Computed values

PBEsol ΔSCF on HSE06 geometries run on amorphous Al2O3 on amorphous SiO2, O atom (bonded to 2 Si at 1.73 to 1.77 Å and 1 Al at 1.81 Å; 3.3 Å from the defect's centre; 1.4 Å into the amorphous SiO2 from the interface) at an O vacancy with added H (charge +3; 0.6 Å into the amorphous Al2O3 from the interface) in a stack (remark: atoms' shifts narrowly missed their lab check; one small model of the interface; includes a wider rearrangement of the stack; atoms move off their sites; the passivant doesn't stay bonded at the defect) finished: O 1s core-level shift relative to the same atom in the defect-free structure = 3.64 eV, initial-state contribution to the O 1s core-level shift relative to the same atom without the defect = 3.50 eV, core-hole screening contribution to the O 1s shift with respect to the same atom in the absence of the defect = 0.14 eV
LAK ΔSCF on r2SCAN geometries run on amorphous mixed oxide of indium, gallium and zinc in the atomic proportions 2:3:1, O atom (neighbours Ga at 1.80 Å (which has 4 O), Ga at 1.85 Å (4 O), In at 2.28 Å (5 O); 3.38 Å from the defect) at an O vacancy (charge +2; the missing O was bonded to 1 In and 2 Ga; nearest metals Ga at 2.4 Å, In at 2.5 Å, Ga at 3.4 Å, In at 3.4 Å and Ga at 3.4 Å) (remark: not checked against measurements; a learned potential made the glass; includes a lasting rearrangement of the glass; without the cell's charged background, about 0.2 eV higher per unit of positive charge) finished: O 1s core-level binding energy shift relative to the O average in the defect-free film = -0.14 eV